DFT results

With rev-vdW-DF2, we obtain for an ordered monolayer of the alcohol C4H10O (R-OH → RO* + ½ H2, R = butyl) on clean Al(111) (3.63 molecules per square nanometre, with 1 in the computational cell) a number of gauche bonds in the tails of 0 per cell, a mean number of bonds to the surface of 2 per molecule and a mean bond length from the molecule's O to the surface's Al of 1.94 Å.

Calculations on an ordered monolayer of the sulfonic acid C10H5F17O3S (R-SO3H → RSO3* + H*, R = 1H,1H,2H,2H-perfluorodecyl, H* on a surface anion) on pristine α-Al₂O₃(1-102) (2.74 molecules per square nanometre, with 2 in the computational cell) with rev-vdW-DF2 yield a number of gauche bonds in the tails of 1 per cell, a mean number of bonds to the surface of 2 per molecule and a mean bond length from the molecule's O to the surface's Al of 1.92 Å.

With rev-vdW-DF2, we obtain for an ordered monolayer of the phosphonic acid C8H19O3P (R-PO(OH)2 → RPO3H* + ½ H2, R = octyl) on clean Ru(10-10) (3.49 molecules per square nanometre, with 2 in the computational cell) a number of gauche bonds in the tails of 0 per cell, a mean number of bonds to the surface of 2 per molecule and a mean bond length from the molecule's O to the surface's Ru of 2.10 Å.

Calculations on an ordered monolayer of the carboxylic acid C13H26O2 (R-COOH → RCOO* + H*, R = dodecyl, H* on a surface anion) on bare (10-10) surface of GaN (3.04 molecules per square nanometre, with 1 in the computational cell) with rev-vdW-DF2 yield a number of gauche bonds in the tails of 0 per cell, a mean number of bonds to the surface of 2 per molecule and a mean bond length from the molecule's O to the surface's Ga of 1.98 Å.

With rev-vdW-DF2, we obtain for an ordered monolayer of the alkyne C20H38 (R-C≡CH → RCC* + ½ H2, R = octadecyl) on bare (110) surface of RuAl (5.32 molecules per square nanometre, with 2 in the computational cell) (remark: r2SCAN+rVV10's magnetism here may be an artefact) a number of gauche bonds in the tails of 0 per cell, a mean number of bonds to the surface of 5 per molecule, a mean bond length from the molecule's C to the surface's Ru of 2.12 Å and a mean bond length from the molecule's C to the surface's Al of 2.21 Å.

Calculations on an ordered monolayer of the phosphonic acid C10H6F17O3P (R-PO(OH)2 → RPO3* + H2, R = 1H,1H,2H,2H-perfluorodecyl) on clean Ag(111) (2.78 molecules per square nanometre, with 1 in the computational cell) with rev-vdW-DF2 yield a number of gauche bonds in the tails of 0 per cell, a mean number of bonds to the surface of 5 per molecule and a mean bond length from the molecule's O to the surface's Ag of 2.34 Å.

Calculations on an ordered monolayer of the alcohol C18H38O (R-OH → RO* + H*, R = octadecyl, H* on a surface anion) on uncovered (10-10) surface of hexagonal wurtzite-type ZnO (3.98 molecules per square nanometre, with 2 in the computational cell) with rev-vdW-DF2 (remark: protons moved, so the layer isn't quite the equation's product) yield a number of gauche bonds in the tails of 0 per cell, a mean number of bonds to the surface of 1 per molecule and a mean bond length from the molecule's O to the surface's Zn of 1.98 Å.

Calculations on an ordered monolayer of the amine C12H27N (R-NH2 → RNH2*, R = dodecyl) on bare rutile SnO2(110) (2.33 molecules per nm², 1 per cell) with rev-vdW-DF2 (remark: sensitive to the slab's thickness) yield a number of gauche bonds in the tails of 0 per cell, a mean number of bonds to the surface of 1 per molecule and a bond length from the molecule's N to the surface's Sn of 2.25 Å.

Calculations on an ordered monolayer of the alkyne C14H26 (Si-H* + R-C≡CH → Si-CH=CHR*, R = dodecyl) on Si(110), with one H on each top Si atom (4.79 molecules per nm², 2 per cell) with rev-vdW-DF2 yield a number of gauche bonds in the tails of 0 per cell, a mean number of bonds to the surface of 1 per molecule and a mean bond length from the molecule's C to the surface's Si of 1.88 Å.

Calculations on an ordered monolayer of the thiol C10H5F17S (R-SH → RS* + H*, R = 1H,1H,2H,2H-perfluorodecyl, H* on a surface anion) on bare tetragonal SrTiO3(001), SrO-ended (3.3 molecules per square nanometre, with 1 in the computational cell) with rev-vdW-DF2 yield a number of gauche bonds in the tails of 0 per cell, a mean number of bonds to the surface of 2 per molecule and a mean bond length from the molecule's S to the surface's Sr of 3.03 Å.

Calculations on an ordered monolayer of the thiol C12H26S (R-SH → RS* + H*, R = dodecyl, H* on a surface anion) on bare (100) surface of MgO (3.25 molecules per square nanometre, with 2 in the computational cell) with rev-vdW-DF2 (remark: protons moved, so the layer isn't quite the equation's product) yield a number of gauche bonds in the tails of 0 per cell, a mean number of bonds to the surface of 1.5 per molecule and a mean bond length from the molecule's S to the surface's Mg of 2.83 Å.

With rev-vdW-DF2, we obtain for an ordered monolayer of the amine C12H27N (R-NH2 → RNH2*, R = dodecyl) on clean Pd(111) (5.09 molecules per square nanometre, with 1 in the computational cell) (remark: r2SCAN+rVV10's magnetism here may be an artefact) a number of gauche bonds in the tails of 0 per cell, a mean number of bonds to the surface of 1 per molecule and a bond length from the molecule's N to the surface's Pd of 2.20 Å.